[r2SCAN] NiCuF₆(112̄0) slab (R3̄, rhombohedral), 9.7 Å film (remark: doubtful): calculated Eg = 0.29 eV
[HSE06] Nb₂RuTe₄ (C2/m, monoclinic): calculated Eg = 0.00 eV